First-principles data

## w-AlN, Cr-on-Al substitution, charge +1, 2 unpaired electrons
HSE06 hybrid DFT results
interatomic separation r(Cr-N) for the 3 N atoms closest to Cr: 1.86 Å
Cr–N bond-stretching force constant (3 nearest N neighbours): 11.6 eV/Å²
d(Cr–N) for the 4th nearest N atom: 1.88 Å
k$_{stretch}$(Cr–N) for the 4th nearest N: 9.9 eV/Å²